Simulation summary

formula & symmetry & case & method & remark & result \\
\hline
Al₂AgTi(110) surface & P4mm, tetragonal & 4.2 Å thick & DFT-r2SCAN & - & mean density of states in a window of roughly ±0.2 eV centred on EF 0.911 states/eV per atom \\
hexagonal diamond Si & P63/mmc & (10-11) surface, 10.3 Å film, hydrogen-capped & DFT-HSE06 & - & centre-to-centre vertical distance between the film's highest and lowest atoms other than hydrogen 9.393 Å; smallest separation between two non-hydrogen atoms 2.317 Å \\
InB₂P₂As & P3m1, trigonal & Se dopant on an As site (SeAs), 1/4 substitution & DFT (LDA) & - & mean density of states in a window of roughly ±0.4 eV centred on EF 0.208 states/eV per atom \\
Ag3TaSSe3 & R3m & neutral Ag vacancy, 32-atom cell, from the pure elements & DFT-HSE06 & doubtful: it includes the strain energy of another functional's geometry & defect formation energy 1.43 eV \\
BaMg2Au & Cmcm & (001) surface, 8.4 Å film & BEEF-vdW & - & calculated band gap Eg 0.00 eV \\
GaRhRuTa & I-4m2, tetragonal & Ge dopant on a Ga site (GeGa), 1/8 substitution & BEEF-vdW & doubtful: it includes the strain energy of another functional's geometry & substitutional energy 0.50 eV \\
Sc2Rh5P2 & P4/mmm & - & rVV10 & - & mean density of states in a window of roughly ±0.4 eV centred on EF 0.527 states/eV per atom \\
NpCs₂Br₆(111) surface & Fm-3m, cubic & 6.3 Å thick & DFT-r2SCAN & - & largest single-site spin moment (m_max) 3.181 μB \\
In₃Pt₂RhMg₃(10-10) surface & P-62m, hexagonal & 13.3 Å thick & DFT-r2SCAN & - & work function φ 4.12 eV \\
InAuPt₆ & P4/mmm, tetragonal & neutral Pt-on-Au antisite defect (PtAu), 32-atom host supercell, chemical potentials taken from the elemental phases & DFT-PBEsol & - & defect formation energy -0.28 eV \\
Zn₄CuHf₅ & P4/mmm, tetragonal & - & DFT-r2SCAN & - & volume per atom 17.5 Å³/atom \\
BaSbAs(11-20) surface & P3m1, trigonal & 14.4 Å thick & DFT (LDA) & - & work function φ 3.69 eV \\